compound & symmetry & method & result \\
\hline
lanthanum bismuth oxide (La2BiO2) & Cmce & HSE06 with spin-orbit coupling & difference between the direct and fundamental band gaps (HSE06+SOC) 0.19 eV; Eg(HSE06) − Eg(HSE06+SOC) 0.10 eV \\
Pb2As2O7(100) surface & Imma & r2SCAN meta-GGA & surface energy γ 0.5 J/m2 \\